Calculated properties

compound	method	remark	thermochemical threshold Eth(0 K) [eV]
the gas-phase dissociative electron attachment e⁻ + PH2(vinyl) → PH2⁻ + C2H3	B2GP-PLYP-D3(BJ)//ωB97X-D3(BJ)	not checked against measurements	2.29
reaction Ni(PF3)(g) + e⁻ → Ni⁻(g) + PF3(g)	PBE0-D3(BJ)//ωB97X-D3(BJ)	not checked against measurements; the double hybrid and the other functionals disagree	0.09